Simulation summary

Q: What does HSE06 on r2SCAN+rVV10 geometries give for a free-standing (101) slab of polar orthorhombic (Pca21) HfO₂ with 6 cation layers (polar axis ∥ c, H₂O adsorbed on both sides (3 per side per 36 Å² cell), the positive side losing 1 H⁺ per cell to the negative side) (remark: not checked against measurements; the bare film is only metastable; sensitive to the arrangement of H)?
A: The IE shift vs. bare film (from bulk Ev, avg. of both faces) is -1.25 eV.